DFT results

At the r2SCAN+rVV10 level, tetragonal Cu8Tl2S7 in #119 shows a calculated bandgap energy of 0.00 eV.